Calculated properties

Compound  Space group  Theory  Formation energy from the elements [eV atom⁻¹]
TiZr₃S₈  R3̄m, #166  r2SCAN+rVV10  -1.70